First-principles data

electron-impact cracking of POF2 gas to POF⁺ + F + 2e⁻; r2SCAN-D4//ωB97X-D3(BJ) (remark: not checked against measurements); thermochemical threshold energy at 0 K 15.16 eV
cubic Si (Fd-3m), interstitial Ta at the 30° Shockley partial, Burgers vector 1/6⟨112⟩, line along ⟨110⟩, glide plane (111), core structure: glide set, with its core atoms paired along the line, one defect per 15.4 Å of line; r2SCAN meta-GGA; distance from Ta to its nearest atom (at the core, charge +1) 2.44 Å; Löwdin charge of Ta (at the core, charge +1) 0.24 e; distance of its best site from the core's centre (charge +1) 3.4 Å; excess Voronoi volume of its best site in the clean core (charge +1) 2.3 %
monoclinic HfZrO4 (Pc), point defect Mg(Hf), μ_tot(q = 0) = 0 μB, μ_tot(q = -1) = 1 μB; r2SCAN meta-GGA (remark: the same atoms are lower as another defect; one charge is never the lowest (negative U); one vibration describes it poorly; from an extrapolated curve; such barriers missed their lab check, and real ones can be far lower); classical capture barrier from the configuration-coordinate curves (electron capture at charge 0) 0.01 eV
gas-phase reaction [Zn(OEt)2]2 → 2 Zn(OEt)2; a collision-limit estimate on r2SCAN-D4//PBE0-D3(BJ) (remark: not checked against measurements); log10 of an upper bound on the high-pressure rate constant in s⁻¹ (200 °C) 1.5; log10 of an upper bound on the high-pressure rate constant in s⁻¹ (300 °C) 4.6; log10 of an upper bound on the high-pressure rate constant in s⁻¹ (400 °C) 6.8
InGaZnO4 in a low-density amorphous state at 5.24 g/cm³, O atom (bonded to 2 Ga and 1 Zn; 3.30 Å from the defect) at interstitial H (charge -1; as H on metal; nearest metals Zn at 1.6 Å, In at 2.0 Å, Ga at 2.9 Å, Ga at 3.1 Å and In at 3.3 Å); HSE06 on r2SCAN geometries (remark: such values missed their lab check; a learned potential made the glass; usually not the lowest form at this charge); quadrupole coupling C_Q of ¹⁷O 5.92 MHz
clean (110)-oriented NiAl surface, surface Ni atom (bonded to 6 Al and 4 Ni, and to 2 C of the adsorbate; 0.1 Å above the adsorbate-free surface's top heavy atom) beside intact adsorbed C2H4, adsorbed at a surface density of 1.08 × 10¹⁴ per cm²; r2SCAN+rVV10; shortest bond length Ni-Al 2.49 Å; longest bond length Ni-Al 2.59 Å; shortest bond length Ni-Ni 2.94 Å; longest bond length Ni-Ni 2.99 Å; shortest bond length Ni-C (to the adsorbate) 2.07 Å; longest bond length Ni-C (to the adsorbate) 2.08 Å
a-Al2O3/a-In3GaZn2O8 stack, O vacancy with added N (charge 0; spin moment 1 μB; 5.3 Å into the amorphous Al2O3 from the interface; nearest its centre are N at 0.0 Å, Al at 1.9 Å and Al at 2.0 Å) in a stack; PBEsol on HSE06 geometries (remark: atoms' shifts narrowly missed their lab check; one small model of the interface); initial-state Al 2p binding-energy shift caused by the defect (one atom 1.9 Å from the defect's centre) -0.32 eV; initial-state Al 2p binding-energy shift caused by the defect (mean over 2 atoms 2.0 Å from the defect's centre) -0.36 eV; initial-state Al 2p binding-energy shift caused by the defect (one atom 2.4 Å from the defect's centre) 0.09 eV; initial-state O 1s binding-energy shift caused by the defect (one atom 2.6 Å from the defect's centre, the 3rd highest in value of 3 sorts there) -0.03 eV; initial-state O 1s binding-energy shift caused by the defect (one atom 2.6 Å from the defect's centre, the 2nd highest in value of 3 sorts there) 0.08 eV; initial-state O 1s binding-energy shift caused by the defect (one atom 2.6 Å from the defect's centre, the highest in value of 3 sorts there) 0.42 eV
tetragonal HfSiO4 (I41/amd), point defect F(O), charge 0, spin 1/2, about Cs symmetry, nucleus: O with 1 Si at 1.62 Å and 2 Hf at 2.10 to 2.30 Å, 1.62 Å from the atom with the most spin, mean of 2 alike; HSE06 hybrid DFT (remark: this charge is never the stable one); principal ¹⁷O hyperfine value (smallest in size) -30.2 MHz; principal ¹⁷O hyperfine value (middle in size) -30.6 MHz; principal ¹⁷O hyperfine value (largest in size) -55.7 MHz; core-polarization part of the isotropic ¹⁷O hyperfine coupling 6.11 MHz